First-principles data

crystal & space group & system & method & remark & defect formation energy [eV] \\
\hline
ordered Cd$_{0.125}$Zn$_{0.875}$Se$_{0.25}$Te$_{0.75}$ & Pmm2, #25 & neutral vacancy on the selenium sublattice (site 2 of 2), 32-atom host supercell, chemical potentials taken from the elemental phases & HSE06 & doubtful: it includes the strain energy of another functional's geometry & 3.46 \\
In$_6$P$_3$As$_2$Sb & P1, #1 & neutral antisite phosphorus on the arsenic sublattice (site 1 of 2), 36-atom host supercell, chemical potentials taken from the elemental phases & r2SCAN+D4 & - & 0.02 \\
CaCoGa4 & Pmma & neutral Ca vacancy, 24-atom cell, from the pure elements & r2SCAN & - & 2.85 \\
ordered YSc$_{1.5}$In$_{0.5}$N$_3$ & Pmm2, #25 & neutral interstitial scandium, 24-atom host supercell, chemical potentials taken from the elemental phases & optB88-vdW & doubtful: it includes the strain energy of another functional's geometry & 4.37 \\
Ba$_2$ScPbO$_6$ & Fm$\bar{3}$m, #225 & neutral antisite scandium on the barium sublattice, 30-atom host supercell, chemical potentials taken from the elemental phases & PBEsol & - & -2.03 \\
Mo4SSe6Te & P3m1 & neutral Te interstitial, 48-atom cell, from the pure elements & HSE06+D3(BJ) & doubtful: it includes the strain energy of another functional's geometry & 1.99 \\
ordered PtS$_{0.25}$Se$_{1.75}$ & P3m1, #156 & neutral interstitial lithium, 36-atom host supercell, chemical potentials taken from the elemental phases & BEEF-vdW & doubtful: it includes the strain energy of another functional's geometry & -0.82 \\
LaAg$_2$Sn$_2$ & I4/mmm, #139 & neutral antisite tin on the silver sublattice, 25-atom host supercell, chemical potentials taken from the elemental phases & r2SCAN & - & 1.20 \\